Formula, Symmetry, Theory, Result
Cd2Mg2SSe3, Amm2, PET-MAD-S 1.6 (machine-learned potential), lowest zone-center optical phonon frequency (negative if imaginary) 39.32 1/cm
SrBaAgBi, F-43m, r2SCAN meta-GGA, ν (Hill average) 0.255; polycrystalline longitudinal sound velocity 2.962 km/s; transverse acoustic velocity vT in polycrystalline form 1.699 km/s; Debye temperature from elastic constants 172.0 K